DFT results

Q: What does r²SCAN give for Co on Si's site in 4H-SiC (space group P63mc) (4H polytype, charge +1, on the Si site with 4 C at 1.89 to 1.90 Å, atom: Si with 4 C at 1.87 to 1.91 Å, 3.1 Å from the defect)?
A: The net Bader charge on Si in the ground state is 2.71 e and the defect-induced change in the Bader charge on silicon is -0.02 e.

Task: estimate the r²SCAN result for a substitutional Mg impurity at the Si site adjacent to a Si-on-N antisite in β-trisilicon tetranitride (charge -1, on the N site with 3 Si at 1.73 Å, atom: Si with 2 N at 2.11 to 2.71 Å, 2 Si at 2.18 to 2.19 Å and 1 Mg at 2.50 Å, part of the defect).
Answer: net Bader charge on Si in the ground state 1.06 e and defect-induced change in the Bader charge on silicon -2.02 e

Task: estimate the r²SCAN on r²SCAN+rVV10 geometries result for a Si atom (bonded to 4 F, and to N and Ta of the surface) of intact adsorbed SiF4 on distorted, bare (100) slab of cubic TaN (adsorbed at a surface density of 0.65 × 10¹⁴ per cm²) (remark: the thin slab distorts; the surface is metastable, as it has a lower form; partly dissociated, with a bond stretched by over 18%).
Answer: Si Bader charge (ground state) 2.21 e, q_Bader(Si) with the core hole (hole charge included) 2.13 e and gain in QTAIM electron population of the adsorbate due to the core hole (exaggerates the charge transfer) 0.80

Q: What does r²SCAN on r²SCAN+rVV10 geometries give for a surface Si atom (bonded to 2 Si and Ge, and to N of the adsorbate; 0.6 Å below the adsorbate-free surface's top heavy atom) beside intact adsorbed Hf(NMe2)4 on Si₀.₅Ge₀.₅(100)-p(2×2) (clean, asymmetric-dimer model) (adsorbed at a surface density of 0.82 × 10¹⁴ per cm²) (remark: one random arrangement of the alloy; a bond of the surface opens)?
A: The Si Bader charge (ground state) is 0.61 e and the q_Bader(Si) with the core hole (hole charge included) is -0.33 e.

Task: estimate the r²SCAN on r²SCAN+rVV10 geometries result for a surface Si atom (bonded to 3 O, and to O of the adsorbate; 0.5 Å below the adsorbate-free surface's top heavy atom) beside reacted acetylacetone (enol) (turned into C5H9O2 (with H from the slab, on Si)) on α-cristobalite-phase SiO₂(101) with 4.9 surface Si-H species per nm² (adsorbed at a surface density of 0.61 × 10¹⁴ per cm²) (remark: other products may be lower).
Answer: Si Bader charge (ground state) 3.23 e and q_Bader(Si) with the core hole (hole charge included) 3.49 e

Q: What does r²SCAN on r²SCAN+rVV10 geometries give for a Si atom (in SiH3; bonded to 3 H, and to O of the surface) of reacted SiH4 (split into SiH3 (on O) and H (on Zn)) on ZnO(0001) (wurtzite, hydroxylated, 5.6 bridging OH/nm²) (adsorbed at a surface density of 0.92 × 10¹⁴ per cm²) (remark: the slab has an unscreened polarization field; other products may be lower)?
A: The Si Bader charge (ground state) is 2.78 e, the q_Bader(Si) with the core hole (hole charge included) is 2.15 e and the gain in QTAIM electron population of the adsorbate due to the core hole (exaggerates the charge transfer) is 0.34.

Q: What does r²SCAN on r²SCAN+rVV10 geometries give for a Si atom (bonded to H and 3 C) of intact adsorbed SiHMe3 on clean m-ZrO₂(1̄11) (adsorbed at a surface density of 0.75 × 10¹⁴ per cm²) (remark: at best metastable, as a reacted form is lower)?
A: The Si Bader charge (ground state) is 2.75 e, the q_Bader(Si) with the core hole (hole charge included) is 1.80 e and the gain in QTAIM electron population of the adsorbate due to the core hole (exaggerates the charge transfer) is 0.13.